Computed values

With HSE06 ΔSCF on r2SCAN+rVV10 geometries, we obtain for an O atom (bonded to C and Al; accepting 2 H bonds from O) of intact adsorbed AlMe2(OiPr) on hydroxylated α-cristobalite SiO₂(101) (single silanols, 4.9 OH/nm²) (coverage 0.61 per nm²) (remark: its lab check passed, but had no case like this) a core-level O 1s binding energy (from the vacuum level of the adsorbate-free surface, calibrated to one measured line) of 536.81 eV and a core-level O 1s binding-energy shift (relative to the substrate's own line) of -1.14 eV. With r2SCAN ΔSCF on r2SCAN+rVV10 geometries, we obtain for an O atom (in H2O2; bonded to H and O; donating an H bond to O) of reacted O3 (split into H2O2 (with H2 from the slab, on Ru) and O (on Ru)) on Ru(0001), with a full layer of H in fcc hollows (coverage 0.99 per nm²) (remark: other products may be lower) a core-level O 1s binding energy (from the Fermi level, calibrated to one measured line) of 531.75 eV. With RPBE ΔSCF on r2SCAN+rVV10 geometries, we obtain for an O atom (bonded to C, and to Ta of the surface; accepting an H bond from O) of intact adsorbed hexafluoroacetylacetone (enol) on distorted form of the adsorbate-free c-TaN(100) surface (coverage 0.65 per nm²) (remark: its lab check passed, but had no case like this; the thin slab distorts; the surface is metastable, as it has a lower form; the slab is probably too thin, so it may be 0.4 eV off) a core-level O 1s binding energy (from the Fermi level, calibrated to one measured line) of 531.90 eV. Calculations on a surface O atom (bonded to Ir, and to C and Al of the adsorbate; 0.9 Å above the adsorbate-free surface's top heavy atom) beside reacted AlMe2(OiPr) (split into C4H10AlO (on Ir and O) and CH3 (on O)) on Ir(111), with a quarter layer of O in fcc hollows (2×2) (coverage 0.98 per nm²) with PBEsol ΔSCF on r2SCAN+rVV10 geometries (remark: its lab check passed, but had no case like this; other products may be lower) yield a core-level O 1s binding energy (from the Fermi level, calibrated to one measured line) of 531.27 eV. Calculations on a surface O atom (bonded to H and Hf, and to Hf of the adsorbate; 1.5 Å below the adsorbate-free surface's top heavy atom) beside the adsorbed product of the step O-H* + HfCl4 → O-HfCl3* + HCl on amorphous HfO₂ with a surface OH density of 6.7 nm⁻² (coverage 0.84 per nm²) with PBEsol ΔSCF on r2SCAN+rVV10 geometries (remark: its lab check passed, but had no case like this; one small patch, and a learned potential made the glass; the product may have lower forms) yield a core-level O 1s binding energy (from the vacuum level of the adsorbate-free surface, calibrated to one measured line) of 536.59 eV and a core-level O 1s binding-energy shift (relative to the substrate's own line) of 2.08 eV. Calculations on an O atom (bonded to S, and to Al of the surface) of intact adsorbed SO2 on clean (110) surface of RuAl (coverage 1.00 per nm²) with r2SCAN ΔSCF on r2SCAN+rVV10 geometries (remark: its lab check passed, but had no case like this) yield a core-level O 1s binding energy (from the Fermi level, calibrated to one measured line) of 530.18 eV. With r2SCAN ΔSCF on r2SCAN+rVV10 geometries, we obtain for a surface O atom (bonded to 2 Al, and to C of the adsorbate; accepting an H bond from O; level with the adsorbate-free surface's top heavy atom) beside reacted CH2 (turned into CH3 (with H from the slab, on O)) on hydroxylated α-Al₂O₃(0001) surface with 15.3 bridging OH groups per nm² (coverage 0.73 per nm²) (remark: other products may be lower) a core-level O 1s binding energy (from the vacuum level of the adsorbate-free surface, calibrated to one measured line) of 535.58 eV, a core-level O 1s binding-energy shift (relative to the substrate's own line) of 1.34 eV, an initial-state part of the O 1s shift (relative to the substrate's own line) of 0.73 eV and a final-state (screening) part of the O 1s shift (relative to the substrate's own line) of 0.61 eV. Calculations on a surface O atom (bonded to 3 Zr, and to W of the adsorbate; 0.5 Å below the adsorbate-free surface's top heavy atom) beside reacted WF6 (split into F5W (on O and Zr) and F (on Zr)) on clean monoclinic ZrO₂(1̄11) slab (coverage 0.75 per nm²) with HSE06 ΔSCF on r2SCAN+rVV10 geometries (remark: its lab check passed, but had no case like this; other products may be lower) yield a core-level O 1s binding energy (from the vacuum level of the adsorbate-free surface, calibrated to one measured line) of 535.84 eV and a core-level O 1s binding-energy shift (relative to the substrate's own line) of 0.66 eV. Calculations on an O atom (in O3Ru; bonded to Ru, and to Si and Ni of the surface) of reacted RuO4 (split into O3Ru (on Ni and Si) and O (on Si)) on clean NiSi(010) slab (Miller indices referred to the Pnma cell with b shortest) (coverage 0.89 per nm²) with PBEsol ΔSCF on r2SCAN+rVV10 geometries (remark: its lab check passed, but had no case like this; the thin slab distorts; the surface is metastable, as it has a lower form; other products may be lower) yield a core-level O 1s binding energy (from the Fermi level, calibrated to one measured line) of 530.55 eV. With r2SCAN ΔSCF on r2SCAN+rVV10 geometries, we obtain for an O atom (bonded to Mo, and to Ti of the surface) of intact adsorbed MoO2Cl2 on pristine anatase TiO₂(101) (coverage 0.86 per nm²) (remark: its lab check passed, but had no case like this; partly dissociated, with a bond stretched by over 18%) a core-level O 1s binding energy (from the vacuum level of the adsorbate-free surface, calibrated to one measured line) of 536.30 eV, a core-level O 1s binding-energy shift (relative to the substrate's own line) of 0.72 eV, an initial-state part of the O 1s shift (relative to the substrate's own line) of 0.56 eV and a final-state (screening) part of the O 1s shift (relative to the substrate's own line) of 0.16 eV. Calculations on a surface O atom (bonded to 4 Mg, and to Hf of the adsorbate; 0.5 Å above the adsorbate-free surface's top heavy atom) beside intact adsorbed HfCl4 on bare MgO(100) (coverage 0.71 per nm²) with r2SCAN ΔSCF on r2SCAN+rVV10 geometries (remark: its lab check passed, but had no case like this; a bond of the surface opens) yield a core-level O 1s binding energy (from the vacuum level of the adsorbate-free surface, calibrated to one measured line) of 535.73 eV, a core-level O 1s binding-energy shift (relative to the substrate's own line) of 1.86 eV, an initial-state part of the O 1s shift (relative to the substrate's own line) of 2.39 eV and a final-state (screening) part of the O 1s shift (relative to the substrate's own line) of -0.53 eV. Calculations on a surface O atom (bonded to Zn and 2 Ga; 0.9 Å below the surface's top heavy atom) of bare amorphous InGaZnO4 with r2SCAN ΔSCF on r2SCAN+rVV10 geometries (remark: its lab check passed, but had no case like this; one small patch, and a learned potential made the glass) yield a core-level O 1s binding energy (from the vacuum level, calibrated to one measured line) of 537.14 eV, a core-level O 1s binding-energy shift (relative to the substrate's own line) of 1.10 eV, an initial-state part of the O 1s shift (relative to the substrate's own line) of 0.66 eV and a final-state (screening) part of the O 1s shift (relative to the substrate's own line) of 0.44 eV. With r2SCAN ΔSCF on r2SCAN+rVV10 geometries, we obtain for an O atom (in CO; bonded to C) of the adsorbed product of the step CoCp(CO)2 → Co(C5H5)(CO)* + CO* on clean Rh(111) (coverage 1.01 per nm²) (remark: its lab check passed, but had no case like this; the product may have lower forms) a core-level O 1s binding energy (from the Fermi level, calibrated to one measured line) of 530.41 eV. With RPBE ΔSCF on r2SCAN+rVV10 geometries, we obtain for an O atom (in MoO2; bonded to Mo, and to Cu of the surface) of the adsorbed product of the step MoO2Cl* → MoO2* + Cl* (earlier: MoO2Cl2 dissociates at its bond to Cl) on clean Cu(111) (coverage 1.14 per nm²) (remark: its lab check passed, but had no case like this; the product may have lower forms) a core-level O 1s binding energy (from the Fermi level, calibrated to one measured line) of 529.53 eV. With r2SCAN ΔSCF on r2SCAN+rVV10 geometries, we obtain for an O atom (bonded to C; one of 6 alike) of gaseous hexacarbonylchromium (Cr(CO)6) (isolated molecule) a core-level O 1s binding energy (from the vacuum level, calibrated to one measured line) of 539.91 eV, a core-level O 1s binding-energy shift (relative to O bonded to 2 H in gaseous H2O) of 0.01 eV, an initial-state part of the O 1s shift (relative to O bonded to 2 H in gaseous H2O) of 2.53 eV and a final-state (screening) part of the O 1s shift (relative to O bonded to 2 H in gaseous H2O) of -2.52 eV.